DFT results

Rb3InNp3S8 (R-3m) by r2SCAN+rVV10 => current spin polarization 100 %
La2FeO5 (Pnma) by r2SCAN+U => current spin polarization 100 %
Cs$_{3}$LiPu$_{2}$Br$_{9}$ (P$\bar{3}$m1) by r2SCAN+U => current spin polarization 100 %
Rb$_{2}$Am$_{3}$O$_{6}$ (C2/m) by r²SCAN => current spin polarization 100 %
La$_{2}$MnN$_{3}$ (P1) by r²SCAN => current spin polarization 100 %
Rb$_{3}$U$_{3}$VS$_{8}$ (R$\bar{3}$m) by r2SCAN+rVV10 => current spin polarization 100 %
CsNiUSe$_{3}$ (Cmcm) by r2SCAN+rVV10 => current spin polarization 100 %
Rb₃Tl₂US₆ (C2/m) by r2SCAN+rVV10 => current spin polarization -72 %